- Si(001)-(2×1):H, reaction GaCl3(g) + H* → GaCl2* + HCl(g) (exchange with a surface group; the two bonds swap partners) at a surface Si atom, 2.36 nm² surface cell: rev-vdW-DF2//r²SCAN+rVV10 (remark: not checked against measurements) adsorption energy before reaction (negative if bound) -0.60 eV, net reaction energy including product desorption, from separated reactants to separated products 0.10 eV, E(adsorbed products) − E(separated reactants), before desorption -0.22 eV, energy needed to release the adsorbed product into the gas phase 0.31 eV